* Sr6Mn2RuO12 in C2/m: r2SCAN+U stiffness coefficient c11 231 GPa, stiffness coefficient c12 78.4 GPa, stiffness coefficient c13 76.4 GPa, stiffness coefficient c22 232 GPa, stiffness coefficient c23 76.5 GPa, stiffness coefficient c33 252 GPa
* K2TbYSe4 in P2/m: r2SCAN+rVV10 shifted to the HSE06 gap (remark: 4f levels left out) calculated energy difference ΔE (absorption onset minus band gap) 0.78 eV, direct optical absorption onset E_onset at 10 μm⁻¹ 3.60 eV, direct contribution to the absorption coefficient at 589 nm 0.00 per μm, η_max of an ideal 0.5 μm thick solar cell (direct transitions only) 1.1 %